DFT results

DFT (r2SCAN) gives rhombohedral ScPd4Ga2Al (space group R-3m, no. 166) an absorption of a small sphere in water (400 to 700 nm) of 22 μm²/μm³ and an absorption of a small sphere in water (700 to 1350 nm) of 7.2 μm²/μm³.
DFT (r2SCAN) gives tetragonal La4Ag3Sn (space group I4/mmm, no. 139) an absorption of a small sphere in water (400 to 700 nm) of 22 μm²/μm³ and an absorption of a small sphere in water (700 to 1350 nm) of 6.0 μm²/μm³.
DFT (r2SCAN) gives monoclinic Ni3Au2Zn4 (space group C2/m, no. 12) an absorption of a small sphere in water (400 to 700 nm) of 19 μm²/μm³ and an absorption of a small sphere in water (700 to 1350 nm) of 5.0 μm²/μm³.
DFT (r2SCAN) gives cubic TbGa3 (space group Pm-3m, no. 221) an absorption of a small sphere in water (400 to 700 nm) of 9.6 μm²/μm³ and an absorption of a small sphere in water (700 to 1350 nm) of 3.8 μm²/μm³.
DFT (r2SCAN) predicts that cubic AgCo2Se4 (space group Fd-3m, no. 227) has an absorption of a small sphere in water (400 to 700 nm) of 18 μm²/μm³ and an absorption of a small sphere in water (700 to 1350 nm) of 5.9 μm²/μm³.
DFT (r2SCAN) predicts that tetragonal Ti5MoRh4 (space group P4/mmm, no. 123) has an absorption of a small sphere in water (400 to 700 nm) of 11 μm²/μm³ and an absorption of a small sphere in water (700 to 1350 nm) of 4.7 μm²/μm³.
DFT (r2SCAN) predicts that tetragonal ordered Ta0.2Nb0.8Mn (space group P4/mmm, no. 123) has an absorption of a small sphere in water (400 to 700 nm) of 6.9 μm²/μm³ and an absorption of a small sphere in water (700 to 1350 nm) of 2.1 μm²/μm³.
DFT (r2SCAN) gives orthorhombic ordered HfGe0.5Si0.5 (space group Amm2, no. 38) an absorption of a small sphere in water (400 to 700 nm) of 14 μm²/μm³ and an absorption of a small sphere in water (700 to 1350 nm) of 5.5 μm²/μm³.
DFT (r2SCAN) gives tetragonal YCu2Ge2 (space group P4/nmm, no. 129) an absorption of a small sphere in water (400 to 700 nm) of 15 μm²/μm³ and an absorption of a small sphere in water (700 to 1350 nm) of 6.9 μm²/μm³.
DFT (r2SCAN) gives Sc2HfInC (space group P4/mmm) an absorption of a small sphere in water (400 to 700 nm) of 8.5 μm²/μm³ and an absorption of a small sphere in water (700 to 1350 nm) of 2.1 μm²/μm³.
DFT (r2SCAN) predicts that MgGa5Al (space group P4/mmm) has an absorption of a small sphere in water (400 to 700 nm) of 4.6 μm²/μm³ and an absorption of a small sphere in water (700 to 1350 nm) of 1.8 μm²/μm³.
DFT (r2SCAN) predicts that orthorhombic Sc2InSe4 (space group Cmcm, no. 63) has an absorption of a small sphere in water (400 to 700 nm) of 7.4 μm²/μm³ and an absorption of a small sphere in water (700 to 1350 nm) of 3.2 μm²/μm³.
DFT (r2SCAN) gives tetragonal YPt2Zn9 (space group I41/amd, no. 141) an absorption of a small sphere in water (400 to 700 nm) of 15 μm²/μm³ and an absorption of a small sphere in water (700 to 1350 nm) of 4.2 μm²/μm³.
DFT (r2SCAN) gives cubic NbMnRuZn (space group F-43m, no. 216) an absorption of a small sphere in water (400 to 700 nm) of 8.8 μm²/μm³ and an absorption of a small sphere in water (700 to 1350 nm) of 3.6 μm²/μm³.
DFT (r2SCAN) gives tetragonal NbB2 (space group I41/amd, no. 141) an absorption of a small sphere in water (400 to 700 nm) of 23 μm²/μm³ and an absorption of a small sphere in water (700 to 1350 nm) of 2.1 μm²/μm³.
DFT (r2SCAN) gives tetragonal TiTaNbRh (space group P4mm, no. 99) an absorption of a small sphere in water (400 to 700 nm) of 14 μm²/μm³ and an absorption of a small sphere in water (700 to 1350 nm) of 3.4 μm²/μm³.
DFT (r2SCAN) gives tetragonal La2Pd4AuAl3 (space group P-4m2, no. 115) an absorption of a small sphere in water (400 to 700 nm) of 26 μm²/μm³ and an absorption of a small sphere in water (700 to 1350 nm) of 5.0 μm²/μm³.
DFT (r2SCAN) predicts that Pr2Zn6Ge3 (space group P-62m) has an absorption of a small sphere in water (400 to 700 nm) of 8.4 μm²/μm³ and an absorption of a small sphere in water (700 to 1350 nm) of 2.2 μm²/μm³.
DFT (r2SCAN) predicts that MgAgAu (space group Cmcm) has an absorption of a small sphere in water (400 to 700 nm) of 23 μm²/μm³ and an absorption of a small sphere in water (700 to 1350 nm) of 1.9 μm²/μm³.
DFT (r2SCAN) gives Sr2MgIn3 (space group Fmmm) an absorption of a small sphere in water (400 to 700 nm) of 23 μm²/μm³ and an absorption of a small sphere in water (700 to 1350 nm) of 4.2 μm²/μm³.
DFT (r2SCAN) gives tetragonal Ru2TaGe (space group I4/mmm, no. 139) an absorption of a small sphere in water (400 to 700 nm) of 5.3 μm²/μm³ and an absorption of a small sphere in water (700 to 1350 nm) of 3.6 μm²/μm³.
DFT (r2SCAN) gives tetragonal Ni7SbAs2 (space group I4/mmm, no. 139) an absorption of a small sphere in water (400 to 700 nm) of 22 μm²/μm³ and an absorption of a small sphere in water (700 to 1350 nm) of 6.0 μm²/μm³.
DFT (r2SCAN) predicts that orthorhombic CaCu6Zn6 (space group Immm, no. 71) has an absorption of a small sphere in water (400 to 700 nm) of 19 μm²/μm³ and an absorption of a small sphere in water (700 to 1350 nm) of 1.8 μm²/μm³.
DFT (r2SCAN) gives tetragonal La2Pd3Ga4Si (space group P-4m2, no. 115) an absorption of a small sphere in water (400 to 700 nm) of 20 μm²/μm³ and an absorption of a small sphere in water (700 to 1350 nm) of 5.5 μm²/μm³.